Computed values

Calculations on AlGaTi6 [P-6m2, no. 187] with r²SCAN yield an Al 3p electron count per atom (filled states) of 2.6 and an aluminum 3p band centre (filled states only, Fermi level at zero) of -2.35 eV.

With r²SCAN+rVV10, we obtain for KTl2Br4 [P2/m] a K 3p electron count per atom (filled states) of 6.0, an occupied K 3p band center relative to the valence band maximum of -12.85 eV, a Tl 6s electron count per atom (filled states) of 1.8, an occupied Tl 6s band center relative to the valence band maximum of -4.21 eV, a Tl 6p electron count per atom (filled states) of 0.9 and a Br 4p electron count per atom (filled states) of 5.4.

With r²SCAN, we obtain for AgC4Ca3O12 [C2, no. 5] an Ag 4d electron count per atom (filled states) of 9.7, a silver 4d band centre (filled states only, Fermi level at zero) of -1.98 eV, a C 2p electron count per atom (filled states) of 1.4, a carbon 2p band centre (filled states only, Fermi level at zero) of -6.21 eV, an O 2p electron count per atom (filled states) of 4.8 and an oxygen 2p band centre (filled states only, Fermi level at zero) of -3.41 eV.

With r²SCAN, we obtain for BiCuMo2O8 [P1, no. 1] a Bi 6s electron count per atom (filled states) of 1.8, an occupied Bi 6s band center relative to the valence band maximum of -9.55 eV, a Bi 6p electron count per atom (filled states) of 1.1, an occupied Bi 6p band center relative to the valence band maximum of -5.85 eV, a Cu 3d electron count per atom (filled states) of 9.6 and an occupied Cu 3d band center relative to the valence band maximum of -0.91 eV.

Calculations on Ca2Cu2Sn3 [Cmcm, no. 63] with r²SCAN yield a Cu 3d electron count per atom (filled states) of 9.8, a copper 3d band centre (filled states only, Fermi level at zero) of -2.91 eV, a Sn 5s electron count per atom (filled states) of 1.6, a tin 5s band centre (filled states only, Fermi level at zero) of -7.37 eV, a Sn 5p electron count per atom (filled states) of 3.5 and a tin 5p band centre (filled states only, Fermi level at zero) of -2.35 eV.

Calculations on AlMgPt [P-62m, no. 189] with r²SCAN yield a Pt 5d electron count per atom (filled states) of 9.3, a platinum 5d band centre (filled states only, Fermi level at zero) of -3.95 eV, an Al 3p electron count per atom (filled states) of 2.5 and an aluminum 3p band centre (filled states only, Fermi level at zero) of -3.92 eV.

With r²SCAN+rVV10, we obtain for BiGa4Sb2Te [I-42m, no. 121] a Ga 4s electron count per atom (filled states) of 1.3, a gallium 4s band centre (filled states only, Fermi level at zero) of -7.44 eV, a Ga 4p electron count per atom (filled states) of 1.9, a Bi 6s electron count per atom (filled states) of 1.6, a bismuth 6s band centre (filled states only, Fermi level at zero) of -11.94 eV and a Bi 6p electron count per atom (filled states) of 3.2.

Calculations on Cs2F6KMn [I4/mmm, no. 139] with r²SCAN+U yield a Cs 5p electron count per atom (filled states) of 6.0, an occupied Cs 5p band center relative to the valence band maximum of -6.85 eV, a K 3p electron count per atom (filled states) of 6.0, an occupied K 3p band center relative to the valence band maximum of -11.85 eV, a Mn 3d electron count per atom (filled states) of 4.8 and an occupied Mn 3d band center relative to the valence band maximum of -3.78 eV.

With r²SCAN+rVV10, we obtain for C8H14MgN4O8 [P2_1/c, no. 14] a H 1s electron count per atom (filled states) of 0.5 and an occupied H 1s band center relative to the valence band maximum of -6.91 eV.

Calculations on I4K2Sn [Cmmm, no. 65] with r²SCAN+rVV10 yield a K 3p electron count per atom (filled states) of 6.0, an occupied K 3p band center relative to the valence band maximum of -13.10 eV, a Sn 5s electron count per atom (filled states) of 2.0, an occupied Sn 5s band center relative to the valence band maximum of -5.12 eV, a Sn 5p electron count per atom (filled states) of 1.6 and an I 5p electron count per atom (filled states) of 5.5.

With r²SCAN, we obtain for Ca2InPt3 [R-3m, no. 166] a Pt 5d electron count per atom (filled states) of 9.2, a platinum 5d band centre (filled states only, Fermi level at zero) of -3.20 eV, an In 5s electron count per atom (filled states) of 1.3, an indium 5s band centre (filled states only, Fermi level at zero) of -6.43 eV, an In 5p electron count per atom (filled states) of 2.6 and an indium 5p band centre (filled states only, Fermi level at zero) of -3.43 eV.

With r²SCAN, we obtain for In5MgSc4 [P4/mmm, no. 123] a Sc 3d electron count per atom (filled states) of 1.9, a scandium 3d band centre (filled states only, Fermi level at zero) of -1.45 eV, an In 5s electron count per atom (filled states) of 1.2, an indium 5s band centre (filled states only, Fermi level at zero) of -5.87 eV, an In 5p electron count per atom (filled states) of 2.5 and an indium 5p band centre (filled states only, Fermi level at zero) of -2.68 eV.

Calculations on CaGaGe [Pnma, no. 62] with r²SCAN yield a Ge 4p electron count per atom (filled states) of 3.3 and a germanium 4p band centre (filled states only, Fermi level at zero) of -3.05 eV.

With r²SCAN, we obtain for Sc6AsSe2S3 [C2/m] a Se 4p electron count per atom (filled states) of 4.8, a selenium 4p band centre (filled states only, Fermi level at zero) of -4.85 eV, a S 3p electron count per atom (filled states) of 4.8 and a sulfur 3p band centre (filled states only, Fermi level at zero) of -5.74 eV.

Calculations on NbO (niobium(II) oxide) [Pm-3m, no. 221] with r²SCAN yield a Nb 4d electron count per atom (filled states) of 3.6, a niobium 4d band centre (filled states only, Fermi level at zero) of -3.53 eV, an O 2p electron count per atom (filled states) of 4.8 and an oxygen 2p band centre (filled states only, Fermi level at zero) of -6.97 eV.

With r²SCAN+rVV10, we obtain for BiS2 (bismuth disulfide) [C2/m, no. 12] a Bi 6s electron count per atom (filled states) of 1.9, an occupied Bi 6s band center relative to the valence band maximum of -9.89 eV, a Bi 6p electron count per atom (filled states) of 2.2, a S 3p electron count per atom (filled states) of 4.5 and an occupied S 3p band center relative to the valence band maximum of -2.43 eV.

Calculations on CoFeScZr [P4mm, no. 99] with r²SCAN yield a Co 3d electron count per atom (filled states) of 7.8 and a cobalt 3d band centre (filled states only, Fermi level at zero) of -2.07 eV.

Calculations on Am2Cs2O7Ra [I4/mmm, no. 139] with r²SCAN yield a Cs 5p electron count per atom (filled states) of 5.9, an occupied Cs 5p band center relative to the valence band maximum of -7.41 eV, an Am 6d electron count per atom (filled states) of 1.6, an occupied Am 6d band center relative to the valence band maximum of -3.25 eV, an Am 5f electron count per atom (filled states) of 5.8 and an occupied Am 5f band center relative to the valence band maximum of -1.35 eV.

With r²SCAN, we obtain for Ba(ClO3)2 (barium chlorate) [Fdd2, no. 43] a Ba 5p electron count per atom (filled states) of 6.0, an occupied Ba 5p band center relative to the valence band maximum of -10.12 eV, a Cl 3p electron count per atom (filled states) of 2.4, an occupied Cl 3p band center relative to the valence band maximum of -6.57 eV, an O 2p electron count per atom (filled states) of 4.8 and an occupied O 2p band center relative to the valence band maximum of -2.61 eV.

With r²SCAN, we obtain for O4Pd3Tl [Fm-3m, no. 225] an O 2p electron count per atom (filled states) of 4.9 and an occupied O 2p band center relative to the valence band maximum of -4.16 eV.

Calculations on Te8TiZr4 [R-3m, no. 166] with r²SCAN+rVV10 yield a Te 5p electron count per atom (filled states) of 4.4 and a tellurium 5p band centre (filled states only, Fermi level at zero) of -3.35 eV.

Calculations on Ag5Ba2LuS6 [C2/m, no. 12] with r²SCAN yield an Ag 4d electron count per atom (filled states) of 9.8, an occupied Ag 4d band center relative to the valence band maximum of -3.63 eV, a Ba 5p electron count per atom (filled states) of 6.0, an occupied Ba 5p band center relative to the valence band maximum of -12.70 eV, a Lu 5d electron count per atom (filled states) of 1.9 and a Lu 4f electron count per atom (filled states) of 14.

Calculations on CaGe2Pt4 [P4_2/mnm, no. 136] with r²SCAN yield a Pt 5d electron count per atom (filled states) of 9.1, a platinum 5d band centre (filled states only, Fermi level at zero) of -3.72 eV, a Ge 4s electron count per atom (filled states) of 1.5, a germanium 4s band centre (filled states only, Fermi level at zero) of -9.83 eV, a Ge 4p electron count per atom (filled states) of 3.0 and a germanium 4p band centre (filled states only, Fermi level at zero) of -4.65 eV.

With r²SCAN, we obtain for AuCu3Ge [Cmcm, no. 63] a Ge 4p electron count per atom (filled states) of 3.4 and a germanium 4p band centre (filled states only, Fermi level at zero) of -4.29 eV.

Calculations on CeHfO6Sr2 [P2_1/c, no. 14] with r²SCAN yield an O 2p electron count per atom (filled states) of 5.0 and an occupied O 2p band center relative to the valence band maximum of -1.38 eV.

Calculations on AuPdY2 [P4/mmm, no. 123] with r²SCAN yield an Y 4d electron count per atom (filled states) of 2.0, an yttrium 4d band centre (filled states only, Fermi level at zero) of -2.46 eV, a Pd 4d electron count per atom (filled states) of 9.3, a palladium 4d band centre (filled states only, Fermi level at zero) of -3.29 eV, an Au 5d electron count per atom (filled states) of 9.6 and a gold 5d band centre (filled states only, Fermi level at zero) of -5.20 eV.

With r²SCAN, we obtain for BiLiO7P2 [P2_1, no. 4] an O 2p electron count per atom (filled states) of 5.0 and an occupied O 2p band center relative to the valence band maximum of -2.97 eV.

With r²SCAN+rVV10, we obtain for La2AgInTe5 [Cmc21] an Ag 4d electron count per atom (filled states) of 9.9, an occupied Ag 4d band center relative to the valence band maximum of -3.91 eV, a La 5d electron count per atom (filled states) of 1.9, a La 4f electron count per atom (filled states) of 0.2, an occupied La 4f band center relative to the valence band maximum of -1.47 eV and an In 5s electron count per atom (filled states) of 1.1.

Calculations on Sr2NiPt4Sb3 [P-4m2] with r²SCAN yield a Ni 3d electron count per atom (filled states) of 8.8, a nickel 3d band centre (filled states only, Fermi level at zero) of -1.75 eV, a Pt 5d electron count per atom (filled states) of 9.2, a platinum 5d band centre (filled states only, Fermi level at zero) of -3.53 eV, a Sb 5s electron count per atom (filled states) of 1.6 and an antimony 5s band centre (filled states only, Fermi level at zero) of -10.25 eV.

Calculations on C3H9ClOPdS [P2_1/c, no. 14] with r²SCAN+rVV10 yield an O 2p electron count per atom (filled states) of 4.8, an occupied O 2p band center relative to the valence band maximum of -3.15 eV, a S 3p electron count per atom (filled states) of 2.4, an occupied S 3p band center relative to the valence band maximum of -6.11 eV, a Cl 3p electron count per atom (filled states) of 5.5 and an occupied Cl 3p band center relative to the valence band maximum of -2.61 eV.

Calculations on Cu2Ga3In [P-4m2, no. 115] with r²SCAN yield a Ga 4s electron count per atom (filled states) of 1.2, a gallium 4s band centre (filled states only, Fermi level at zero) of -6.27 eV, a Ga 4p electron count per atom (filled states) of 2.2 and a gallium 4p band centre (filled states only, Fermi level at zero) of -3.61 eV.

With r²SCAN, we obtain for Fe2GaSc6 [Immm, no. 71] a Ga 4p electron count per atom (filled states) of 2.9 and a gallium 4p band centre (filled states only, Fermi level at zero) of -1.91 eV.